Sc2Ti2Sn2O (No. 139), neutral O vacancy (VO), 35-atom simulation cell, with respect to the elemental phases; r2SCAN+D3(BJ)-ATM; defect formation energy 5.6 eV
La2PdCu3Ge4 (P-4m2), neutral Ge vacancy (site 2 of 3), 30-atom cell, from the pure elements; DFT-r2SCAN; defect formation energy 1.1 eV
Hf2AlN (No. 166), neutral Hf vacancy (VHf), 28-atom simulation cell, with respect to the elemental phases; optB88-vdW (remark: doubtful: it includes the strain energy of another functional's geometry); defect formation energy 2.4 eV
SrSnS2 (Pmn21), neutral S vacancy (next to 5 Sn and 1 Sr), 32-atom cell, from the pure elements; DFT-PBEsol; defect formation energy 2.5 eV
Ta3B2As (No. 194), neutral As on the B site (AsB), 36-atom simulation cell, with respect to the elemental phases; N12 (remark: doubtful: it includes the strain energy of another functional's geometry); defect formation energy 1.9 eV
Zr6GeSb2 (P31m), neutral Sb vacancy, 27-atom cell, from the pure elements; vdW-DF-C09 (remark: doubtful: it includes the strain energy of another functional's geometry); defect formation energy 4.5 eV
TiWMo2Si8 (No. 123), neutral Si vacancy (VSi) (next to 1 Mo, 5 Si and 4 Ti), 48-atom simulation cell, with respect to the elemental phases; DFT-HSE06 (remark: doubtful: it includes the strain energy of another functional's geometry); defect formation energy 2.6 eV
ordered In1.5Ga1.5S4 (No. 44), neutral S vacancy (VS) (site 2 of 4), 28-atom simulation cell, with respect to the elemental phases; r2SCAN+SOC (remark: doubtful: it includes the strain energy of another functional's geometry); defect formation energy 1.5 eV
MgRuNiGa (No. 216), neutral Ni on the Ru site (NiRu), 32-atom simulation cell, with respect to the elemental phases; DFT-r2SCAN; defect formation energy -0.4 eV
ScV3B8 (No. 191), neutral vanadium on the Sc site, 48-atom simulation cell, with respect to the elemental phases; r2SCAN+rVV10 (remark: doubtful: it includes the strain energy of another functional's geometry); defect formation energy 1.1 eV
YZrSb (No. 139), neutral Zr vacancy (VZr), 30-atom simulation cell, with respect to the elemental phases; DFT-PBEsol; defect formation energy 1.6 eV
BaZnGa2Al (No. 119), neutral Al self-interstitial (Al(i)), 25-atom simulation cell, with respect to the elemental phases; MACE-MPA-0 (machine-learned potential); defect formation energy 1.9 eV